DFT results

At the r2SCAN level, ordered Ga0.5Al0.5N (space group Cm, No. 8) (biaxial ε_∥ = -2.4%, (001) plane) shows a lattice constant a of 11.28 Å, a lattice constant b of 3.070 Å, a lattice constant c of 7.569 Å, a density of 4.901 g/cm³, a mean distance to the nearest neighbour of 1.884 Å and a shortest distance from Al to its first shell of neighbours of 1.865 Å.
According to r2SCAN+rVV10, Mo2Al3 (space group I4/mmm, No. 139) (at the lattice parameters of Fe2Al3) (remark: doubtful) has a density of states within about 0.2 eV of the Fermi level of 0.798 states/eV per atom.
According to DD-r2SCANH, C8H12O4 (space group P-1, No. 2) has a theoretical smallest direct gap of 7.531 eV.
According to r2SCAN, Ta2WN3 (space group P3, No. 143) has a lattice constant a of 5.188 Å, a lattice constant c of 5.797 Å, a density of 14.45 g/cm³, a mean distance to the nearest neighbour of 2.064 Å, a shortest distance from N to its first shell of neighbours of 2.001 Å and a longest distance from N to its first shell of neighbours of 2.177 Å.
According to vdW-DF3-opt1, Hf2AuAl (space group I4/mmm, No. 139) has an energy of formation of -0.44 eV per atom.
According to PBEsol, LaVS4 (space group I4_1/a, No. 88) has a theoretical band gap of 0.69 eV.
At the MGGAC level, Sc5HfLi4 (space group P4/mmm) shows a theoretical band gap of 0.00 eV.
According to PBEsol, Zr2N2Te (space group Immm, No. 71) has a volume of 19.2 Å³ per atom.
According to PBEsol, anatase TiO2 has a transverse speed of sound in a polycrystal of 3.844 km/s and an elastic Debye temperature of 573.5 K. In experiments on TiO2 (phase not stated), the transverse speed of sound is 5.13 km/s (298 K). In experiments on TiO2 (rutile, P42/mnm), the Debye temperature is 780.1 K (298 K, from elastic constants, Hill average of single-crystal elastic constants, ultrasonic pulse).
At the PBEsol level, Rh4AgCu (space group Amm2, No. 38) shows a volume of 13.8 Å³ per atom.
According to r2SCAN+rVV10+SOC, Cd2HfZrN4 (space group Imma, No. 74) (ordering with Imma symmetry, 62% of pairs unlike) (remark: doubtful: it includes the strain energy of another functional's geometry) has an energy relative to the P2/m order of 109.3 meV/atom.
According to LDA, SrSn2Te3 (space group Immm) has a theoretical band gap of 0.57 eV.
According to MS-B86bl, Co4Ni (space group Immm) has a net moment of 1.55 μB per atom.
At the r2SCAN level, W6CoPtNi4 (space group Amm2, No. 38) shows a lattice constant a of 2.659 Å, a lattice constant b of 5.302 Å, a lattice constant c of 22.88 Å, a density of 16.39 g/cm³, a mean distance to the nearest neighbour of 2.620 Å and a shortest distance from Pt to its first shell of neighbours of 2.651 Å.
According to SevenNet-0 (machine-learned potential), Pb2Cd6S7Se (space group P3m1, No. 156) has a volume of 28.7 Å³ per atom.
According to rev-vdW-DF2, Hf2Sn3Te10 (space group P-3m1, No. 164) (+2% biaxial strain parallel to (0001), zero out-of-plane strain) has a theoretical band gap of 0.00 eV.
At the r2SCAN-L level, P4SeO7 (space group P-1, No. 2) shows a theoretical band gap of 3.42 eV.
According to r2SCAN, Ta6PdPt (space group Pm-3, No. 200) has a volume of 17.3 Å³ per atom.
At the HISS level, FeCo3 (space group P4/mmm) (remark: not the ground state) shows a density of states within about 0.4 eV of the Fermi level of 0.344 states/eV per atom, a spin polarisation near the Fermi level of -32.66 % and a largest spin moment on one atom of 3.406 μB.
At the PBEsol level, Ti2GeN (space group P6_3/mmc, No. 194) shows a volume of 12.5 Å³ per atom.
At the PBEsol level, Ti4VIn3 (space group I4/mmm, No. 139) shows a density of states within about 0.2 eV of the Fermi level of 0.622 states/eV per atom, a shear modulus (Hill average) of 41.90 GPa, a Young's modulus (Hill average) of 112.6 GPa, an elastic constant C11 of 206.6 GPa, an elastic constant C12 of 44.15 GPa and an elastic constant C13 of 111.6 GPa.
At the GAM level, Nb4TiC3 (space group P6_3/mmc, No. 194) (under 8 GPa) shows a volume of 12.6 Å³ per atom.
According to r2SCAN, NaPdAu3C6N6 (space group P312, No. 149) (under 16 GPa) has a lattice constant a of 5.481 Å, a lattice constant c of 8.300 Å, a density of 6.739 g/cm³, a mean distance to the nearest neighbour of 1.423 Å, a shortest distance from Pd to its first shell of neighbours of 2.091 Å and a longest distance from Pd to its first shell of neighbours of 2.091 Å.
According to r2SCAN, zinc-blende InP (space group F-43m) has a mean electron mass of 0.07 electron masses. In experiments on it, the electron mass is 0.08 m_e (cubic).
At the DD-r2SCANH+SOC level, Pb2CdS2Se (space group Imm2) (+0.75% shear strain between [001] and [100]) shows a theoretical smallest direct gap of 1.072 eV.
According to r2SCAN, WInO4 (space group P-3m1, No. 164) (biaxial ε_∥ = -3%, (10-10) plane) has a volume of 17.7 Å³ per atom.
According to LDA, C4H5N3O5 (space group P-1, No. 2) (under 2 GPa) (remark: doubtful) has a mean electron mass of 5.04 electron masses.
According to PET-MAD-S 1.6 (machine-learned potential), Ca3Ag3BiP2 (space group P-6, No. 174) has a lowest optical phonon at the zone centre (negative if imaginary) of 62.17 cm⁻¹.
According to HSE06+D3, CClN (space group R3m, No. 160) has a density of 1.595 g/cm³, a mean distance to the nearest neighbour of 1.306 Å, a lattice constant a of 6.266 Å, a lattice constant c of 5.644 Å and a mean distance from the Cl site to its first shell of neighbours of 1.605 Å.
At the r2SCAN level, Ba5Mn5O13 (space group P4/m, No. 83) shows an energy of formation of -2.55 eV per atom.
At the BEEF-vdW level, Mn2Pd4InSn (space group R-3m, No. 166) (ferromagnetically ordered) shows a density of states within about 0.4 eV of the Fermi level of 0.488 states/eV per atom, a spin polarisation near the Fermi level of -21.79 % and a largest spin moment on one atom of 4.033 μB.
According to PET-OMat-S (machine-learned potential), Cd2HfTiO6 (space group R3, No. 146) (uniaxially strained by -1.5% along [0001]) has a volume of 12.8 Å³ per atom.